Crystal; Space group; Functional; Product of resistivity and electron mean free path along the least favourable axis [×10⁻¹⁶ Ω m²]
tetragonal AuPdY; I4mm, no. 107; r2SCAN; 17.6